| Formula | Symmetry | System | Method | Remark | Result |
|---|---|---|---|---|---|
| AgSSeY | R-3m | - | GGA-PBEsol | - | static dielectric constant 20.0 |
| Ru3Ti2Y | P4/mmm | - | GGA-PBEsol | without LO-TO splitting | highest zone-center phonon frequency 351 cm-1 |
| TiCu7 | Fm-3m | - | PBEsol+SOC | - | density of states within about 0.2 eV of the Fermi level 0.721 states/eV per atom; largest spin moment on one atom 0.528 μB; largest orbital moment on one atom, in size 0.005 μB |
| Na2ZrCl6 (sodium hexachlorozirconate) | R-3 | - | r²SCAN+D3(BJ) | without LO-TO splitting | highest zone-center phonon frequency 318 cm-1 |
| orthorhombic perovskite lanthanum scandate | - | +1.2% uniaxial strain along [010] | r²SCAN | without LO-TO splitting | highest zone-center phonon frequency 666 cm-1 |
| La3FeO | Pm-3m | - | r²SCAN | doubtful: the result may have an error that comes from the set-up or the analysis | highest zone-centre vibration of the computed cell 350.7 cm⁻¹ |
| HfMgN2 | I41/amd | - | LAK | - | energy relative to the R-3m structure -14.35 meV/atom |
| Ba4PbTeSe4 | I4/m | - | GGA-PBEsol | - | bulk modulus 40 GPa |
| CNTiV | R3m | - | PBEsol+DMFT | - | largest lasting moment of a d shell in the paramagnet 0.201 μB; largest instantaneous moment of a d shell 1.758 μB; mass enhancement of the quasiparticles 1.257 |
| GaIn2La3 | P-3m1 | - | PET-MAD-S 1.6 (machine-learned potential) | without LO-TO splitting | highest zone-center phonon frequency 120 cm-1 |
| O6PbSnY2 | R-3 | - | PET-MAD-S 1.6 (machine-learned potential) | - | bulk modulus 116 GPa |
| CdPt2Sc | I-4m2 | on the lattice of ScPt2In | GGA-PBEsol | - | phonon-limited resistivity at 300 K 10.9 μΩ cm |
| Co2GeLaSi | I4mm | - | PET-OMat-S (machine-learned potential) | - | volume 16.7 Å³/atom |
| cubic manganese hexafluorozirconate | - | - | r²SCAN | without LO-TO splitting | highest zone-center phonon frequency 640 cm-1 |
| CaIn4La | Imm2 | -1% uniaxial strain along [100] | r²SCAN | - | lattice constant a 4.766 Å; lattice constant b 7.670 Å; lattice constant c 9.134 Å; density 6.348 g/cm³; mean distance to the nearest neighbour 3.076 Å; shortest distance from Ca to its first shell of neighbours 3.418 Å |
| AgIn2Zr | P4/mmm | - | HSE | without LO-TO splitting | highest zone-center phonon frequency 195 cm-1 |